First-principles data

crystal, symmetry, functional, lowest temperature of dynamical stability from SCPH with an r2SCAN-corrected MLIP [K], anharmonicity score at 300 K for classical nuclei from SCPH with an r²SCAN-corrected ML potential, "static frequency of the softest cell-doubling mode at 300 K (SCPH, r2SCAN-corrected potential) [cm^-1]", static frequency of the lowest Γ-point optical phonon at 300 K from SCPH with an r2SCAN-corrected potential [cm^-1], "static ω of the lowest optical phonon at Γ (if polar, T = 300 K, SCPH, r²SCAN-corrected ML potential) [cm^-1]", "lowest static phonon frequency in the supercell at 300 K (SCPH, r2SCAN-corrected potential) [cm^-1]"
monoclinic ordered Ge0.5Si0.5, "P2_1, no. 4", "self-consistent phonons (a learned potential corrected by r2SCAN, on DFT's structure as the potential relaxed it when warm)", 0.0, 0.14, 51, 83, 83, 51